Calculated properties

[r2SCAN+rVV10] Rb3Au3Bi2 (R-3m): calculated least direct gap = 1.40 eV, calculated band gap with spin-orbit coupling = 0.95 eV
[HSE06] Pb4MnSb6S14 (P2_1/c): calculated least direct gap = 1.79 eV, calculated band gap with spin-orbit coupling = 1.73 eV